According to HSE06, O_i near the a-HfO$_{2}$/a-In$_{3}$GaZn$_{2}$O$_{8}$ interface (1.4 Å into the amorphous HfO$_{2}$ layer from interface #2, charge-0 geometry bonded to 2 Hf + 1 O, charge--2 geometry bonded to 2 Hf + 1 Zn) (remark: one site in one model; a metastable level; the defect moves or rebonds away from this site; not converged with the cell's size; this method missed its lab check) has a thermodynamic charge-state transition energy (-1/-2) measured from the valence band top of amorphous In$_{3}$GaZn$_{2}$O$_{8}$ of 1.06 eV, an E$_{c}$ − E(-1/-2), amorphous In$_{3}$GaZn$_{2}$O$_{8}$ of 1.20 eV, a thermodynamic charge-state transition energy (-1/-2) measured from the valence band top of amorphous HfO$_{2}$ of 1.01 eV and an E$_{c}$ − E(-1/-2), amorphous HfO$_{2}$ of 4.54 eV.
According to TASK, O-site N with added H close to the a-Al$_{2}$O$_{3}$/a-In$_{3}$GaZn$_{2}$O$_{8}$ interface (within non-crystalline In$_{3}$GaZn$_{2}$O$_{8}$, 6.9 Å from interface no. 1) (remark: one site in one model; one charge is only metastable; the glass itself may hold the carrier; its depth differs with its charge; the same calculation in HSE06 missed its lab check) has a thermodynamic charge-state transition energy (+2/+1) measured from the valence band top of amorphous In$_{3}$GaZn$_{2}$O$_{8}$ of -0.07 eV.